First-principles data

PBEsol on HSE06 geometries gives an As dangling bond (backed by one Al, one Ga and one In) with added OH (charge -1; spin moment 1 μB; 0.1 Å into the In0.5Ga0.5As from the interface; nearest its centre are H at 1.2 Å, O at 1.3 Å and Al at 1.7 Å) in a stack of Al2O3 on As-terminated In0.5Ga0.5As(001) (remark: atoms' shifts narrowly missed their lab check; one small model of the interface; the alloy is an ordered stand-in; the passivant doesn't stay bonded at the defect; the defect has rebonded away from its first site) a defect-induced initial-state ΔEB(Al 2p) for one atom at a distance of 3.3 Å from the defect center of -0.17 eV, a defect-induced initial-state ΔEB(O 1s) for one atom at a distance of 3.6 Å from the defect center of -0.32 eV, a defect-induced initial-state ΔEB(Al 2p) for one atom at a distance of 3.7 Å from the defect center of -0.09 eV, a defect-induced initial-state ΔEB(In 3d) for one atom at a distance of 3.7 Å from the defect center of -0.02 eV, a defect-induced initial-state ΔEB(As 3d) for one atom at a distance of 3.8 Å from the defect center of -0.01 eV and a defect-induced initial-state ΔEB(Al 2p) for one atom at a distance of 3.9 Å from the defect center of -0.07 eV.